Simulation summary

formula	system	functional	remark	hydrogen/deuterium rate ratio of the back reaction at 125 °C	hydrogen/deuterium rate ratio of the back reaction at 400 °C
a regular O atom near the interface of amorphous Al2O3 on amorphous InGaZn4O7	6.4 Å into the amorphous InGaZn4O7 from interface 1, total charge +1, reaction: O-H → H on another O, sought towards the channel's middle	r2SCAN + harmonic transition-state theory	one path at one site in one model; the products have a lower arrangement; only H's modes are counted; no tunnelling; not checked against measurements	3.3	2.2
a-HfO₂/a-InGaZnO₄ interface with a nearby oxygen vacancy	0.5 Å into the amorphous InGaZnO4 from interface 2, total charge +2, reaction: H in the O vacancy + H on a nearby anion → the vacancy + H2	r2SCAN + harmonic transition-state theory	one path at one site in one model; only H's modes are counted; no tunnelling; not checked against measurements	2.1	1.9
regular Al-O bond near the interface of Al2O3 on cation-terminated In0.5Ga0.5As(001)	1.3 Å into the amorphous Al2O3 from interface 1, the upper cation-terminated (001) face of In0.5Ga0.5As against Al2O3, total charge 0, reaction: among the atoms of Al-O + H2, a step that breaks Ga-O, O-Al, O-Al and H-H and forms Ga-H, In-O and O-H	r2SCAN + harmonic transition-state theory	one path at one site in one model; a more direct path may be much lower; only H's modes are counted, with one too many at the saddle; no tunnelling; not checked against measurements	1.2	1.1
ordinary oxygen site in the vicinity of the interface of amorphous Al₂O₃ on amorphous InGa₃Zn₂O₈	3.1 Å into the amorphous Al2O3 from interface 2, total charge +1, reaction: O-H → H on another O, sought towards the channel's middle	r2SCAN + harmonic transition-state theory	one path at one site in one model; only H's modes are counted; no tunnelling; not checked against measurements	3.6	2.3
Si₄O₅N₂/Si(001) interface	Si dangling bond (backed by three Si, a model of the Pb1 centre) near the interface, 1.0 Å into the Si from interface 2, total charge 0, reaction: Si-H → bare Si + H in a nearby bond	r2SCAN + harmonic transition-state theory	one path at one site in one model; the products have a lower arrangement; only H's modes are counted; no tunnelling; the same calculation in HSE06 missed its lab check	2.0	1.6
near-interface Si dangling bond (back bonds: 2 Si, 1 O) in SiO₂ on Si(001)	1.2 Å into the Si from interface 1, total charge 0, reaction: Si• + H2S → Si-SH + H	r2SCAN + harmonic transition-state theory	one path at one site in one model; the bonds that change differ from those named; the released atom ends up bonded, not free; only H's modes are counted; no tunnelling; not checked against measurements	2.7	1.9